Simulation summary

MACE-MPA-0 (machine-learned potential) predicts that MgLaZn (P-62m) (remark: without LO-TO splitting) has a highest zone-center phonon frequency of 226 cm-1. DFT-PBEsol gives a neutral Si antisite on the Co site (Si(Co)) in YCoSi (P4/nmm) (24-atom cell, from the pure elements) a formation energy of 0.93 eV. DFT-HSE06 predicts that the (001) surface of Ta2NbO6 (P42/mnm) (13.0 Å film) has a work function of 3.41 eV. DFT-r2SCAN predicts that the (110) surface of Mg3RhCu2 (P4/mmm) (4.4 Å film) has a surface energy of 1.22 J/m2. DFT-r2SCAN predicts that a neutral Al antisite on the Co site (Al(Co)) (next to 4 Al, 4 Co, 2 Ni and 2 Rh) in RhCo6Ni2Al3 (Fmmm) (36-atom cell) has a net spin moment of the cell of 32.81 μB and a largest spin moment on one atom of 1.966 μB. DFT-r2SCAN gives YScCu2O2TeSe (Imm2) a density of 6.184 g/cm³, a mean distance to the nearest neighbour of 2.346 Å, a lattice constant a of 5.419 Å, a lattice constant b of 5.453 Å, a lattice constant c of 18.16 Å and a mean distance from Se to its 4 nearest neighbours of 2.530 Å. DFT-PBEsol predicts that a neutral Ga vacancy (10-fold site) in CaNi4Ga8 (C2/m) (26-atom cell) has a density of states within about 0.4 eV of the Fermi level of 0.436 states/eV per atom. TASK gives a (100)-oriented SrCaGe surface (P4/nmm) (7.3 Å film) an ionization energy of 2.49 eV. LDA (VWN) gives Sc2FeRuCo4C2 (I4/mmm) a net magnetic moment of 0.14 μB/atom. r2SCAN-L predicts that HfNbSn (I4/mmm) has a density of states within about 0.2 eV of the Fermi level of 0.498 states/eV per atom. r2SCAN+D3(BJ)-ATM gives the (110) surface of α-PbO2-type SnO2 (Pbcn) (3.7 Å film) an electron affinity of 5.73 eV. Experiment gives SnO2 (P42/mnm) an electron affinity of 4.8 eV. DFT-HSE06 predicts that S substituting for O (next to 1 Bi) in KBa2BiO5 (Immm) (1 in 20) has a theoretical widest gap near the Fermi level of 2.765 eV and a theoretical gap between filled and empty levels of 2.765 eV. PET-OMAD-S (machine-learned potential) predicts that a (11-20)-oriented CaNiO3 surface (R-3c) (8.0 Å film) has a surface energy of 0.97 J/m2. DFT-r2SCAN predicts that Si substituting for Al (3-fold site) in Ga2AlN2As (P3m1) (1 in 6) has a lattice constant a of 3.411 Å, a lattice constant c of 17.05 Å, a mean distance from the doped site to its 3 nearest neighbours of 1.883 Å and a change in volume per atom of 0.007 %. DFT-r2SCAN gives the (10-10) surface of MnHfSb2 (P-3m1) (10.3 Å film) a work function of 4.78 eV. BLYP predicts that a neutral C interstitial in Sc2HfN3 (P-3m1) (24-atom cell, from the pure elements) (remark: doubtful: it includes the strain energy of another functional's geometry) has a formation energy of 5.72 eV. r2SCAN+rVV10 predicts that Ge incorporated on the Ga sublattice (Ge(Ga)) in ScGa2AlN4 (Cmmm) (1 in 8) has a substitution energy of 1.73 eV. DFT (LDA) gives NiAuSn4 (P2_1/c) a theoretical band gap of 0.00 eV. DFT-r2SCAN predicts that a (101)-oriented Pd4Te surface (P-42_1c) (7.9 Å film) has a density of states within about 0.2 eV of the Fermi level of 0.722 states/eV per atom. DFT-r2SCAN predicts that MoPt3Ni3 (P6_3/m) has a lattice constant a of 7.056 Å, a lattice constant c of 4.317 Å, a density of 15.30 g/cm³, a mean distance to the nearest neighbour of 2.548 Å and a shortest distance between two atoms of 2.530 Å. DFT-PBEsol gives a (11-20) film of PdSe (about 11 Å thick, with Te for the outermost Se) a work function of 4.80 eV. BEEF-vdW predicts that Au3InSb2 (I4/mmm) has a theoretical band gap of 0.00 eV. DFT-HSE06 predicts that K2CuPbN6O12 (Fmmm) has a density of states within about 0.4 eV of the Fermi level of 0.000 states/eV per atom and a largest spin moment on one atom of 0.679 μB. PET-OMat-S (machine-learned potential) gives double perovskite Ca2FeOsO6 (P21/c) a volume of 11.7 Å³/atom.